Relaxed structures from a DFT study of these cases:
- bis(ethylcyclopentadienyl)ruthenium adsorbed on a full inhibitor layer of butylphosphonic acid (bound by BuPO3H2 + OH* → PC4H10O3* + H2O; 3.8 per nm²) on a disordered RuO2 layer on Ru(0001), with 3.8 OH per nm² (a model of ruthenium's native oxide)
- the reaction Ru(EtCp)2 → C14H17Ru* + H* (by C-H scission; Ru(EtCp)2 = bis(ethylcyclopentadienyl)ruthenium) at a full inhibitor layer of butylphosphonic acid (bound by BuPO3H2 + OH* → PC4H10O3* + H2O; 3.8 per nm²) on a disordered RuO2 layer on Ru(0001), with 3.8 OH per nm² (a model of ruthenium's native oxide)
- the reaction [C4H10O3P]H* + Ru(EtCp)2 → [C4H10O3P]Ru(EtCp)* + EtCpH (Ru(EtCp)2 = bis(ethylcyclopentadienyl)ruthenium) at a full inhibitor layer of butylphosphonic acid (bound by BuPO3H2 + OH* → PC4H10O3* + H2O; 3.8 per nm²) on a disordered RuO2 layer on Ru(0001), with 3.8 OH per nm² (a model of ruthenium's native oxide)
- bis(ethylcyclopentadienyl)ruthenium adsorbed on a full inhibitor layer of butylphosphonic acid (bound by BuPO3H2 + OH* → PC4H10O3* + H2O; 3.8 per nm²), less one molecule per cell, on a disordered RuO2 layer on Ru(0001), with 3.8 OH per nm² (a model of ruthenium's native oxide)
- the reaction Ru(EtCp)2 → C14H17Ru* + H* (by C-H scission; Ru(EtCp)2 = bis(ethylcyclopentadienyl)ruthenium) at a full inhibitor layer of butylphosphonic acid (bound by BuPO3H2 + OH* → PC4H10O3* + H2O; 3.8 per nm²), less one molecule per cell, on a disordered RuO2 layer on Ru(0001), with 3.8 OH per nm² (a model of ruthenium's native oxide)
- the reaction [C4H9O3P]H* + Ru(EtCp)2 → [C4H9O3P]Ru(EtCp)* + EtCpH (Ru(EtCp)2 = bis(ethylcyclopentadienyl)ruthenium) at a full inhibitor layer of butylphosphonic acid (bound by BuPO3H2 + OH* → PC4H10O3* + H2O; 3.8 per nm²), less one molecule per cell, on a disordered RuO2 layer on Ru(0001), with 3.8 OH per nm² (a model of ruthenium's native oxide)
- the reaction O-H* + Ru(EtCp)2 → O-Ru(EtCp)* + EtCpH (Ru(EtCp)2 = bis(ethylcyclopentadienyl)ruthenium) at a full inhibitor layer of butylphosphonic acid (bound by BuPO3H2 + OH* → PC4H10O3* + H2O; 3.8 per nm²), less one molecule per cell, on a disordered RuO2 layer on Ru(0001), with 3.8 OH per nm² (a model of ruthenium's native oxide)

They can include metastable forms and reference structures, such as a clean host or a free molecule. Learned potentials proposed many of the starting structures, and made any amorphous part.

A slab (C20H51O45P5Ru91, net moment 0.8 μB), relaxed in r2SCAN+rVV10 with the first 25 atoms held:
212
Lattice="13.485 0 0 -6.7425 11.6784 0 0 0 30" pbc="T T F"
Ru 1.348 0.779 6
Ru 4.045 0.779 6
Ru 6.742 0.779 6
Ru 9.439 0.779 6
Ru 12.136 0.779 6
Ru 0 3.114 6
Ru 2.697 3.114 6
Ru 5.394 3.114 6
Ru 8.091 3.114 6
Ru 10.788 3.114 6
Ru -1.349 5.45 6
Ru 1.348 5.45 6
Ru 4.045 5.45 6
Ru 6.742 5.45 6
Ru 9.439 5.45 6
Ru -2.697 7.786 6
Ru 0 7.786 6
Ru 2.697 7.786 6
Ru 5.394 7.786 6
Ru 8.091 7.786 6
Ru -4.046 10.121 6
Ru -1.349 10.121 6
Ru 1.348 10.121 6
Ru 4.045 10.121 6
Ru 6.742 10.121 6
Ru 5.385 1.557 8.035
Ru 1.352 3.894 8.031
Ru 6.735 3.894 8.03
Ru 9.44 3.895 8
Ru -2.673 6.236 8.035
Ru -0.019 6.241 8.043
Ru 2.726 6.235 8.048
Ru -4.04 8.537 8.029
Ru 1.351 8.577 8.046
Ru 6.743 8.552 8.012
Ru -5.371 10.915 8.03
Ru 5.381 10.913 8.029
Ru 0.013 1.543 8.051
Ru 8.092 1.545 8.063
Ru 10.776 1.547 8.064
Ru 2.684 1.56 8.087
Ru -1.352 3.909 8.054
Ru 4.033 3.902 8.05
Ru 5.405 6.213 8.069
Ru 8.074 6.25 8.063
Ru -1.346 8.583 8.077
Ru 4.069 8.586 8.061
Ru -2.697 10.893 8.052
Ru -0.01 10.877 8.084
Ru 2.696 10.891 8.097
Ru 10.745 3.107 10.046
Ru 9.432 5.435 10.032
Ru 1.357 5.513 10.04
Ru 6.79 10.244 10.012
Ru 6.71 0.747 10.131
Ru 12.174 0.855 10.15
Ru 5.375 3.098 10.08
Ru 8.114 3.085 10.063
Ru -0.019 3.176 10.055
Ru 6.769 5.369 10.13
Ru 5.426 7.694 10.14
Ru -2.688 7.785 10.137
Ru 0.012 7.784 10.126
Ru 2.765 7.775 10.098
Ru -4.056 10.098 10.082
Ru 1.309 0.814 10.2
Ru 4.063 0.851 10.151
Ru 9.424 0.872 10.198
Ru 2.645 3.156 10.16
Ru -1.299 5.447 10.219
Ru 4.1 5.441 10.152
Ru 8.173 7.815 10.159
Ru 1.241 10.007 10.213
Ru 4.218 10.067 10.217
Ru -1.36 10.107 10.255
O 2.631 10.776 11.371
O -0.688 4.123 11.746
O 8.872 2.371 11.826
O 9.459 5.065 11.931
O 1.295 5.911 12.034
O 3.056 7.871 12.048
O 6.814 0.611 12.08
O 4.075 1.181 12.078
O 12.052 1.276 12.083
O 2.272 3.374 12.129
O 5.66 7.334 12.064
O 4.989 10.012 12.089
O -2.386 10.167 12.062
O 1.246 1.015 12.206
O 6.893 4.846 12.243
O 8.39 7.726 12.185
Ru 6.696 8.934 12.219
Ru 6.455 11.411 12.264
Ru -3.989 11.459 12.26
Ru 6.921 2.564 12.373
Ru 4.162 3.129 12.445
O 4.221 5.195 12.469
Ru -0.155 7.396 12.631
Ru -2.912 8.197 12.641
Ru -2.213 5.329 12.733
Ru 1.903 9.35 12.786
O -5.534 10.288 12.774
Ru -0.529 10.529 12.859
Ru 0.778 4.325 13.107
Ru 8.276 5.897 13.224
Ru 2.766 6.41 13.267
Ru 5.801 5.981 13.47
O -1.249 8.668 13.528
O 5.547 2.757 13.557
O 10.904 3.623 13.599
O -0.55 5.727 13.692
O -3.368 6.595 13.684
O 10.18 1.189 13.802
O 1.374 7.727 13.809
Ru 9.023 2.695 13.876
O 0.955 10.429 13.939
Ru 11.921 1.959 13.964
O 0.022 2.906 13.98
O -3.734 11.253 14.246
O 12.841 0.205 14.284
O 8.402 4.368 14.318
O 5.977 9.055 14.314
O 3.426 9.49 14.322
O 5.481 0.019 14.381
O 4.358 7.101 14.454
O 2.168 4.834 14.573
H 7.13 7.805 14.598
O 7.239 6.83 14.669
H 5.578 11.191 14.714
P 4.582 8.64 14.823
O 5.73 4.693 15.019
P 4.126 0.261 15.072
H -3.53 8.852 15.213
O 3.861 1.742 15.311
H 3.138 11.392 15.377
O 8.972 2.283 15.874
H -0.437 4.261 15.915
O 11.54 2.17 15.957
H 2.751 2.644 15.983
H -0.102 5.985 16.026
P 1.867 4.721 16.136
H -2.04 6.995 16.079
H -1.324 9.486 16.133
H 4.935 2.596 16.198
H -3.737 6.577 16.233
O 10.133 0.022 16.268
C -3.332 8.716 16.287
P 10.212 1.59 16.466
O 2.111 3.228 16.503
P 5.908 4.558 16.527
C 0.136 5.012 16.462
H 7.977 5.615 16.558
C -2.971 7.269 16.581
C 4.63 8.736 16.621
C -2.224 9.664 16.731
C -2.59 11.146 16.689
H -4.268 8.983 16.791
H 6.587 9.62 16.816
O 5.493 3.09 16.876
H 8.13 3.916 16.947
O 2.696 5.721 16.872
H 6.59 7.868 16.935
H 4.086 9.642 16.893
H 4.051 7.886 16.989
H 4.041 5.615 17.12
H -3.567 11.328 17.149
C 7.555 4.815 17.167
C 6.035 8.766 17.224
H 4.881 0.058 17.256
O 5.074 5.58 17.329
H -2.831 7.12 17.657
H -1.959 9.412 17.765
C -0.249 4.988 17.948
H -1.334 4.837 17.991
H -0.301 7.12 18.142
C 10.178 1.753 18.241
H 0.198 4.119 18.444
H 8.068 1.368 18.474
H 10.132 2.825 18.459
H 11.142 1.391 18.613
H 2.331 11.621 18.631
C 7.613 5.191 18.65
C 0.099 6.267 18.702
H 1.182 6.398 18.725
C 5.999 8.864 18.744
H 7.112 6.151 18.799
C 9.013 1.003 18.891
H 8.669 5.347 18.909
H 8.05 8.219 19.047
H 5.363 9.708 19.037
H -5.636 9.968 18.984
H 5.523 7.964 19.148
C 7.391 9.041 19.338
H 7.448 3.185 19.402
H 5.94 4.065 19.397
C 7.009 4.166 19.601
H -1.555 6.158 20.103
C -0.467 6.271 20.115
C 9.01 1.159 20.407
H 7.364 9.075 20.428
H -0.235 7.201 20.638
H 6.869 0.986 20.679
H 9.047 2.222 20.666
H -0.057 5.449 20.706
H 9.924 0.713 20.815
H 0.989 11.131 20.808
C 7.786 0.518 21.045
C 7.221 4.547 21.059
H 8.285 4.644 21.292
H 6.749 5.507 21.283
H 6.798 3.802 21.735
H 7.803 0.618 22.131

A slab (C20H51O45P5Ru91, net moment 3.2 μB), relaxed in r2SCAN+rVV10 with the first 25 atoms held:
212
Lattice="13.485 0 0 -6.7425 11.6784 0 0 0 30" pbc="T T F"
Ru 1.348 0.779 6
Ru 4.045 0.779 6
Ru 6.742 0.779 6
Ru 9.439 0.779 6
Ru 12.136 0.779 6
Ru 0 3.114 6
Ru 2.697 3.114 6
Ru 5.394 3.114 6
Ru 8.091 3.114 6
Ru 10.788 3.114 6
Ru -1.349 5.45 6
Ru 1.348 5.45 6
Ru 4.045 5.45 6
Ru 6.742 5.45 6
Ru 9.439 5.45 6
Ru -2.697 7.786 6
Ru 0 7.786 6
Ru 2.697 7.786 6
Ru 5.394 7.786 6
Ru 8.091 7.786 6
Ru -4.046 10.121 6
Ru -1.349 10.121 6
Ru 1.348 10.121 6
Ru 4.045 10.121 6
Ru 6.742 10.121 6
Ru 5.389 1.553 8.029
Ru -1.348 3.914 8.041
Ru 1.345 3.894 8.033
Ru 6.74 3.889 8.034
Ru 9.428 3.887 8.006
Ru -2.675 6.232 8.033
Ru -0.024 6.242 8.043
Ru -4.037 8.541 8.02
Ru 1.352 8.58 8.047
Ru 6.743 8.555 8.004
Ru -5.373 10.917 8.029
Ru 5.375 10.918 8.037
Ru 0.013 1.547 8.053
Ru 2.687 1.565 8.082
Ru 8.093 1.55 8.071
Ru 10.791 1.551 8.054
Ru 4.036 3.898 8.054
Ru 2.724 6.234 8.054
Ru 5.403 6.213 8.069
Ru 8.076 6.242 8.054
Ru -1.345 8.583 8.076
Ru 4.069 8.587 8.068
Ru -2.695 10.892 8.053
Ru -0.014 10.872 8.085
Ru 2.694 10.878 8.095
Ru 1.341 5.515 10.042
Ru 9.431 5.45 10.039
Ru 6.784 10.237 10.008
Ru 6.721 0.741 10.124
Ru 4.067 0.858 10.142
Ru 5.386 3.101 10.073
Ru 8.057 3.051 10.148
Ru 10.71 3.089 10.052
Ru -0.046 3.181 10.057
Ru 6.766 5.377 10.128
Ru 5.424 7.7 10.145
Ru -2.692 7.786 10.117
Ru 0.01 7.783 10.124
Ru 2.763 7.769 10.107
Ru 8.181 7.809 10.122
Ru -4.056 10.115 10.078
Ru 1.322 0.81 10.187
Ru 12.185 0.847 10.152
Ru 9.458 0.859 10.165
Ru 2.617 3.146 10.175
Ru 4.099 5.445 10.157
Ru -1.314 5.46 10.234
Ru 1.244 10.012 10.213
Ru 4.225 10.064 10.244
Ru -1.362 10.106 10.269
O 2.639 10.769 11.38
O 9.389 2.515 11.583
O -0.72 4.152 11.754
O 9.456 5.176 11.952
O 1.26 5.904 12.04
O 6.89 0.622 12.094
O 4.08 1.227 12.058
O 12.067 1.27 12.089
O 2.194 3.367 12.121
O 5.643 7.42 12.07
O 3.019 7.832 12.063
O 8.502 7.784 12.117
O 5.059 9.981 12.129
O -2.361 10.199 12.084
O 1.253 1.007 12.199
O 6.866 4.957 12.232
Ru 6.804 8.958 12.172
Ru 6.468 11.419 12.308
Ru -3.956 11.495 12.276
Ru 4.098 3.211 12.379
Ru 7.009 2.512 12.497
O 4.17 5.24 12.453
Ru -0.162 7.4 12.637
Ru -2.88 8.209 12.64
Ru -2.217 5.392 12.772
Ru 1.895 9.339 12.768
O -5.493 10.287 12.819
Ru -0.502 10.522 12.865
Ru 0.74 4.32 13.121
Ru 8.237 5.994 13.222
Ru 2.707 6.389 13.293
Ru 5.778 6.066 13.438
O 5.512 2.833 13.46
O -1.222 8.695 13.54
Ru 8.933 2.733 13.648
O 10.892 3.657 13.596
O 10.077 1.227 13.711
O -0.549 5.749 13.735
O -3.36 6.661 13.744
O 1.346 7.744 13.84
Ru 11.834 1.981 13.943
O 0.993 10.444 13.936
O -0.042 2.899 13.982
O 8.468 4.449 14.244
O 3.482 9.539 14.217
O 12.695 0.175 14.292
O -3.716 11.44 14.265
O 5.54 0.018 14.388
O 7.16 7.099 14.393
O 4.258 7.082 14.519
O 2.139 4.781 14.604
H 5.365 11.184 14.675
O 5.817 4.753 14.966
P 4.213 0.268 15.124
H 6.348 8.316 15.101
P 4.162 8.537 15.12
H 2.932 11.421 15.218
O 5.65 8.992 15.344
O 4.084 1.733 15.521
O 8.778 2.326 15.659
H -3.371 9.184 15.651
H -0.49 4.269 15.801
H -1.626 9.204 15.826
O 11.343 2.156 15.911
H 2.83 2.439 15.961
O 9.886 0.03 16.125
P 1.848 4.458 16.14
P 9.962 1.604 16.32
H 5.132 2.675 16.315
O 1.992 2.924 16.297
H -0.002 5.868 16.344
C -2.559 9.449 16.342
H 7.993 5.92 16.383
P 6.008 4.713 16.476
C 0.136 4.797 16.519
H -3.503 6.83 16.632
H -1.755 6.883 16.631
H 2.444 9.147 16.578
C -2.608 10.946 16.617
C 3.305 8.482 16.694
H 2.923 7.466 16.827
O 5.677 3.258 16.934
H 8.284 4.263 16.867
O 2.727 5.3 17.006
C 7.647 5.129 17.053
H 4.088 5.541 17.11
H -3.534 11.226 17.131
O 5.112 5.741 17.209
C -2.636 7.109 17.234
H -1.775 11.261 17.256
C -2.671 8.588 17.592
H 4.57 9.9 17.724
H -1.386 4.405 17.95
C -0.291 4.41 17.94
C 4.15 8.904 17.898
H 4.992 8.216 18.009
C 9.809 1.74 18.091
H 0.016 3.379 18.145
H -2.612 6.473 18.121
H -3.597 8.826 18.128
H 8.36 0.146 18.201
H 7.656 1.749 18.23
H -1.847 8.829 18.273
H 9.913 2.796 18.36
H 10.672 1.214 18.515
C 7.701 5.602 18.51
C 8.493 1.153 18.608
H 7.126 6.527 18.61
H 8.742 5.856 18.735
H -0.043 6.373 18.78
C 0.209 5.337 19.041
H 1.299 5.294 19.095
H 2.475 9.6 19.053
C 3.322 8.915 19.177
H 2.891 7.92 19.336
H 7.721 3.634 19.362
H 6.142 4.382 19.362
C 7.204 4.583 19.527
C 8.451 1.087 20.13
H 4.599 10.313 20.235
H 0.095 11.323 20.247
H 6.309 1.325 20.325
H -1.495 5.046 20.354
C -0.404 4.98 20.388
C 4.151 9.327 20.386
H 9.235 0.405 20.481
H 8.694 2.07 20.549
C 7.092 0.632 20.641
H 4.966 8.62 20.557
H -0.146 3.957 20.675
C 7.425 5.045 20.96
H 8.486 5.219 21.159
H -0.057 5.645 21.181
H 6.896 5.981 21.156
H 3.549 9.371 21.295
H 7.072 0.572 21.73
H 7.067 4.305 21.679

A slab (C20H51O45P5Ru91, net moment 1.5 μB), relaxed in r2SCAN+rVV10 with the first 25 atoms held:
212
Lattice="13.485 0 0 -6.7425 11.6784 0 0 0 30" pbc="T T F"
Ru 1.348 0.779 6
Ru 4.045 0.779 6
Ru 6.742 0.779 6
Ru 9.439 0.779 6
Ru 12.136 0.779 6
Ru 0 3.114 6
Ru 2.697 3.114 6
Ru 5.394 3.114 6
Ru 8.091 3.114 6
Ru 10.788 3.114 6
Ru -1.349 5.45 6
Ru 1.348 5.45 6
Ru 4.045 5.45 6
Ru 6.742 5.45 6
Ru 9.439 5.45 6
Ru -2.697 7.786 6
Ru 0 7.786 6
Ru 2.697 7.786 6
Ru 5.394 7.786 6
Ru 8.091 7.786 6
Ru -4.046 10.121 6
Ru -1.349 10.121 6
Ru 1.348 10.121 6
Ru 4.045 10.121 6
Ru 6.742 10.121 6
Ru 5.388 1.554 8.032
Ru 10.79 1.552 8.047
Ru -1.345 3.914 8.038
Ru 1.349 3.896 8.032
Ru 6.738 3.89 8.035
Ru 9.428 3.889 7.999
Ru -2.675 6.238 8.033
Ru -0.02 6.241 8.044
Ru -4.041 8.538 8.03
Ru 6.743 8.555 8.013
Ru -5.374 10.915 8.031
Ru 5.382 10.916 8.031
Ru 0.014 1.546 8.051
Ru 8.091 1.549 8.066
Ru 2.687 1.565 8.086
Ru 4.034 3.899 8.056
Ru 2.724 6.234 8.054
Ru 5.404 6.211 8.071
Ru 8.072 6.25 8.061
Ru -1.347 8.582 8.077
Ru 1.35 8.579 8.05
Ru 4.069 8.585 8.06
Ru -2.698 10.893 8.053
Ru -0.011 10.872 8.085
Ru 2.691 10.879 8.089
Ru 10.713 3.09 10.043
Ru 1.349 5.517 10.047
Ru 9.433 5.453 10.028
Ru 6.787 10.247 10.015
Ru 6.723 0.743 10.125
Ru 4.067 0.855 10.146
Ru 12.185 0.858 10.147
Ru 5.38 3.099 10.076
Ru 8.064 3.055 10.133
Ru -0.042 3.183 10.052
Ru 6.768 5.368 10.134
Ru 5.431 7.695 10.144
Ru -2.692 7.785 10.133
Ru 0.013 7.779 10.131
Ru 2.766 7.777 10.101
Ru -4.057 10.105 10.081
Ru 1.314 0.814 10.199
Ru 9.457 0.861 10.156
Ru 2.627 3.149 10.182
Ru 4.1 5.447 10.158
Ru -1.311 5.452 10.218
Ru 8.172 7.823 10.157
Ru 1.24 10.01 10.219
Ru 4.218 10.072 10.215
Ru -1.361 10.108 10.261
O 2.638 10.782 11.366
O 9.4 2.507 11.576
O -0.69 4.159 11.753
O 9.486 5.16 11.923
O 6.896 0.639 12.088
O 4.069 1.206 12.069
O 12.075 1.31 12.076
O 2.203 3.379 12.129
O 1.3 5.922 12.051
O 5.679 7.341 12.07
O 3.068 7.881 12.055
O 4.994 10.026 12.087
O -2.36 10.194 12.062
O 1.257 1.02 12.213
O 8.415 7.768 12.185
Ru 6.707 8.948 12.221
O 6.905 4.864 12.253
Ru 6.457 11.436 12.274
Ru -3.977 11.469 12.266
Ru 4.097 3.179 12.398
Ru 7.017 2.558 12.473
O 4.209 5.225 12.466
Ru -0.13 7.423 12.643
Ru -2.897 8.223 12.64
Ru -2.188 5.391 12.751
Ru 1.935 9.37 12.793
O -5.533 10.313 12.781
Ru -0.494 10.547 12.858
Ru 0.757 4.337 13.123
Ru 8.289 5.924 13.219
Ru 2.771 6.43 13.282
O 5.524 2.828 13.461
Ru 5.813 5.99 13.479
O -1.231 8.7 13.524
Ru 8.947 2.7 13.622
O 10.918 3.665 13.573
O 10.109 1.212 13.722
O -0.531 5.771 13.72
O -3.351 6.648 13.723
O 1.395 7.759 13.826
Ru 11.848 2.005 13.939
O 0.994 10.467 13.939
O -0.022 2.92 13.994
O -3.685 11.224 14.238
O 5.514 0.07 14.343
O 12.685 0.198 14.274
O 8.535 4.402 14.278
O 6.028 9.031 14.291
O 3.492 9.529 14.346
O 4.362 7.115 14.465
H 5.278 11.224 14.544
O 2.15 4.858 14.586
H 7.13 7.791 14.611
O 7.247 6.815 14.683
P 4.633 8.647 14.828
O 5.735 4.706 15.036
P 4.165 0.253 15.067
O 3.883 1.728 15.313
H 2.922 11.358 15.427
O 8.783 2.3 15.635
H -0.439 4.325 15.805
H -1.509 9.352 15.812
O 11.359 2.179 15.898
H 2.775 2.648 15.972
H 5.022 2.537 16.164
P 1.863 4.718 16.151
H 1.008 8.854 16.184
O 9.904 0.073 16.287
P 9.977 1.654 16.347
H -0.121 5.996 16.26
H 8.3 4.549 16.419
H 0.142 11.192 16.395
O 2.125 3.221 16.489
P 5.946 4.508 16.532
C 0.12 4.955 16.495
C 4.775 8.715 16.615
H 5.48 10.775 16.639
C -2.574 11.051 16.65
O 5.637 2.999 16.813
H 6.738 9.579 16.839
C -1.553 9.914 16.75
H -3.6 10.694 16.781
O 2.691 5.713 16.895
H 5.128 7.733 16.943
H 7.596 6.943 17.05
H 3.759 8.831 17.004
C 5.707 9.82 17.119
C -0.164 10.426 17.115
C 7.582 4.788 17.204
H 4.035 5.524 17.163
C 0.879 9.321 17.165
H 4.349 0.116 17.432
O 5.06 5.431 17.396
H -3.543 6.218 17.379
H -1.884 9.204 17.516
H 1.848 9.72 17.471
C 7.83 6.175 17.792
H -1.37 4.431 17.924
C -0.289 4.605 17.934
H 0.602 8.537 17.875
H 7.694 4.027 17.984
H 7.698 1.743 18.062
C 9.845 1.987 18.093
H -0.229 10.924 18.09
H 9.916 3.075 18.2
H 0.167 3.654 18.229
C 9.277 6.344 18.242
H -4.183 8.51 18.192
H 13.177 0.335 18.6
H 10.726 1.558 18.581
H 7.157 6.341 18.639
H -0.458 6.617 18.646
C 5.609 10.008 18.626
H 8.569 0.359 18.681
C 8.544 1.452 18.693
H 9.534 5.546 18.95
C -3.968 7.699 18.894
H 4.581 10.292 18.88
H -5.868 10.759 18.948
C 0.025 5.684 18.961
H 1.099 5.885 18.975
H 5.797 9.052 19.129
C 6.584 11.066 19.126
H -2.935 7.811 19.227
H 8.869 7.835 19.763
H 6.157 1.745 20.067
C 8.312 1.946 20.115
H 8.309 3.043 20.121
H 6.47 11.25 20.195
H -1.542 5.126 20.353
C -0.462 5.301 20.351
H 6.994 0.334 20.715
C 7 1.426 20.685
H 0.021 4.383 20.696
H 9.15 1.641 20.751
H -0.251 6.083 21.083
H 6.83 1.789 21.699

A slab (C20H51O45P5Ru91, net moment 1.7 μB), relaxed in r2SCAN+rVV10 with the first 25 atoms held:
212
Lattice="13.485 0 0 -6.7425 11.6784 0 0 0 30" pbc="T T F"
Ru 1.348 0.779 6
Ru 4.045 0.779 6
Ru 6.742 0.779 6
Ru 9.439 0.779 6
Ru 12.136 0.779 6
Ru 0 3.114 6
Ru 2.697 3.114 6
Ru 5.394 3.114 6
Ru 8.091 3.114 6
Ru 10.788 3.114 6
Ru -1.349 5.45 6
Ru 1.348 5.45 6
Ru 4.045 5.45 6
Ru 6.742 5.45 6
Ru 9.439 5.45 6
Ru -2.697 7.786 6
Ru 0 7.786 6
Ru 2.697 7.786 6
Ru 5.394 7.786 6
Ru 8.091 7.786 6
Ru -4.046 10.121 6
Ru -1.349 10.121 6
Ru 1.348 10.121 6
Ru 4.045 10.121 6
Ru 6.742 10.121 6
Ru 0.008 1.541 8.049
Ru 5.381 1.564 8.038
Ru -1.348 3.905 8.048
Ru 1.357 3.893 8.032
Ru 6.733 3.898 8.04
Ru 9.444 3.9 8.008
Ru -2.674 6.231 8.036
Ru -0.021 6.236 8.041
Ru 2.722 6.23 8.05
Ru -1.357 8.562 8.044
Ru 1.355 8.569 8.037
Ru 6.739 8.558 8.022
Ru -5.351 10.909 8.045
Ru -2.709 10.899 8.05
Ru 5.393 10.909 8.042
Ru 8.09 1.545 8.066
Ru 2.673 1.569 8.085
Ru 10.769 1.55 8.056
Ru 4.035 3.899 8.055
Ru 5.402 6.212 8.076
Ru 8.071 6.25 8.071
Ru -4.04 8.551 8.061
Ru 4.068 8.581 8.063
Ru 0.01 10.893 8.061
Ru 2.705 10.896 8.091
Ru 10.753 3.097 10.048
Ru 9.413 5.425 10.049
Ru 1.345 5.51 10.045
Ru 6.82 10.235 10.041
Ru 6.681 0.743 10.118
Ru 4.048 0.85 10.117
Ru 12.153 0.846 10.139
Ru 5.401 3.088 10.089
Ru 8.141 3.094 10.062
Ru -0.006 3.156 10.059
Ru 6.75 5.37 10.137
Ru -2.694 7.728 10.141
Ru -0.002 7.79 10.095
Ru 2.749 7.773 10.094
Ru -1.299 10.14 10.102
Ru 1.269 0.853 10.202
Ru 9.41 0.867 10.206
Ru 2.651 3.164 10.176
Ru 4.086 5.426 10.158
Ru -1.297 5.473 10.214
Ru 5.397 7.682 10.151
Ru 8.139 7.817 10.164
Ru -3.919 10.045 10.184
Ru 1.247 10.01 10.174
Ru 4.211 10.065 10.216
O 2.594 10.795 11.363
O -0.847 4.095 11.685
O 8.647 2.364 11.913
O 9.285 5.017 11.946
O 1.178 5.91 12.03
O -2.81 10.055 12.024
O 6.587 0.579 12.06
O 3.948 1.145 12.063
O 11.876 1.208 12.069
O 2.173 3.401 12.096
O 5.56 7.323 12.08
O 2.927 7.904 12.051
O 4.911 10 12.092
O 1.086 1.096 12.212
O 8.26 7.676 12.206
Ru 6.706 2.549 12.347
O 6.727 4.82 12.267
Ru 6.6 8.934 12.251
Ru 6.357 11.404 12.28
Ru -4.181 11.522 12.297
Ru 4.004 3.036 12.627
O 4.077 5.161 12.576
Ru -0.317 7.362 12.576
Ru -3.164 8.114 12.621
Ru -2.373 5.281 12.705
Ru -0.807 10.392 12.708
Ru 1.758 9.4 12.803
O -5.635 10.285 12.891
Ru 0.641 4.313 13.086
Ru 8.117 5.854 13.247
Ru 2.625 6.446 13.281
O -1.462 8.619 13.429
Ru 5.654 5.972 13.504
O 10.763 3.599 13.593
O -0.704 5.691 13.634
O 5.504 2.649 13.684
O -3.51 6.524 13.716
O 1.189 7.772 13.763
O 0.655 10.473 13.82
O 10.055 1.172 13.907
Ru 8.906 2.686 13.92
O -0.122 2.894 13.908
Ru 11.805 1.936 13.957
O 12.733 0.201 14.279
O 5.821 9.079 14.34
O 3.264 9.522 14.316
O -3.715 11.589 14.258
O 3.078 2.502 14.393
O 8.218 4.333 14.354
O 4.21 7.133 14.465
O 1.859 5.024 14.565
H 7.011 7.823 14.562
O 7.106 6.85 14.655
H 5.523 11.16 14.728
P 4.418 8.67 14.826
O 5.571 4.738 15.109
P 3.023 1.171 15.155
H -1.705 10.63 15.611
H 3.107 11.596 15.646
H 5.29 1.393 15.735
H -0.707 5.605 15.796
O 11.576 2.256 15.926
O 1.723 1.211 16
O 9.037 2.497 16.012
C 4.439 0.925 16.234
H 1.476 2.188 16.241
P 1.537 5.001 16.181
H 0.252 7.029 16.181
H -2.494 8.405 16.445
O 10.095 0.23 16.538
H 7.539 3.062 16.501
C 0.061 5.99 16.469
C -1.99 11.135 16.542
P 10.281 1.806 16.601
O 1.25 3.596 16.59
P 5.869 4.514 16.585
C 4.444 8.776 16.631
H -4.017 10.399 16.585
O 6.613 3.15 16.819
O 2.728 5.709 16.797
H 7.824 5.873 16.761
H 6.596 8.902 16.846
H 3.552 9.33 16.932
H 5.802 10.455 16.851
H 6.344 6.749 17.05
H 4.309 7.754 17
H 4.259 1.509 17.141
H 3.706 4.988 17.113
C 5.703 9.424 17.209
C -3.114 10.343 17.202
H -1.102 11.108 17.184
C 6.874 5.827 17.299
O 4.603 4.355 17.416
C -2.725 8.883 17.403
C -0.436 5.885 17.917
H -1.462 6.271 17.946
H -3.529 8.31 17.873
H -1.838 8.793 18.035
H -0.854 2.229 18.182
H -0.494 4.826 18.195
H -3.371 10.803 18.162
C 10.481 2.185 18.327
H 10.329 3.265 18.402
H 0.462 7.695 18.641
H 9.137 5.108 18.657
C 5.704 9.422 18.732
H 7.999 3.781 18.848
C 7.097 5.73 18.812
H 12.002 0.735 18.856
H 9.678 1.704 18.893
C 11.873 1.822 18.858
H 1.426 6.264 18.931
C 0.401 6.641 18.94
H -6.254 10.953 18.918
H 7.851 9.311 18.989
H 5.523 8.403 19.094
H 4.863 10.025 19.094
C 8.234 4.791 19.195
H 7.337 6.733 19.183
H 6.172 5.427 19.312
C 7.017 9.949 19.293
H 0.756 2.604 20.053
C 12.099 2.375 20.26
H -1.601 3.45 20.251
C -0.186 6.531 20.341
H -1.22 6.888 20.365
H 7.006 9.987 20.383
C 0.04 2.145 20.74
C 8.508 4.774 20.691
H -0.188 5.491 20.678
H 0.269 1.079 20.792
H 9.339 4.111 20.939
H 11.385 1.924 20.959
H 8.76 5.773 21.055
H 0.385 7.113 21.066
H 7.631 4.431 21.245
H 0.202 2.571 21.731
